Computed values

Q: What does SevenNet-0 (machine-learned potential) give for C_Ge^× in Si2CGe [No. 115] (32-atom cell, μ_i = μ_i(pure element)) (remark: doubtful: it relaxed to a cell whose proportions differ from the given one's by over 8%)?
A: The defect formation enthalpy ΔH_f is 0.2 eV.